Simulation summary

- Mn2Fe9Pt [P2/m]: r2SCAN (remark: doubtful: the cell isn't fully relaxed) DOS within ~0.4 eV of EF 0.743 states/eV per atom, spin polarization around the Fermi energy -45.44 %, highest spin moment of any atom 3.171 Bohr magnetons
- ScZrP2 [P4/mmm], (110) surface, 7.9 Å film: PBEsol work function Φ 3.77 eV
- ZrCoGe (100) surface [#129], 9.5 Å slab: PBEsol specific surface energy 2.25 J/m²
- barium metaniobate (BaNb2O6) [#55], Pb at the Nb position, substitution level 1/8: r2SCAN energy of substitution 9.34 eV
- Pd13Al9 [#164]: SOGGA DOS within ~0.4 eV of EF 0.318 states/eV per atom
- Ru5Ir4 (100) surface [#139], 8.0 Å slab: HSE06 (remark: doubtful: it includes the strain energy of another functional's geometry) specific surface energy 3.36 J/m²
- YPd2Ge2 (100) surface [#139], 8.4 Å slab: PBEsol specific surface energy 1.47 J/m²
- Hf6BGe2 [#157], neutral vacancy on the Hf sublattice (11-fold site), pure-element reservoirs, 27-atom supercell: LDA (remark: doubtful: it includes the strain energy of another functional's geometry) formation energy E_f 3.94 eV
- Sr4N2BrI [R-3m], neutral Sr vacancy (site 1 of 2), 32-atom cell, from the pure elements: PET-OMat-S+D3(BJ) (machine-learned potential) formation energy E_f 4.38 eV
- KLiRhF6 [#149], neutral native F interstitial, 27-atom supercell: PBEsol theoretical widest band gap in the vicinity of the Fermi level 2.183 eV, theoretical E_LUMO − E_HOMO 0.000 eV
- MnFe2Co4Pd2 [#156]: r2SCAN (remark: doubtful: it includes the strain energy of another functional's geometry) formation enthalpy 0.09 eV/atom
- Cs2InCrI3Cl3 [#42]: HISS (remark: doubtful: it includes the strain energy of another functional's geometry) formation energy referenced to the Fm-3m phases of Cs2InCrCl6 and Cs2InCrI6 17.05 meV/atom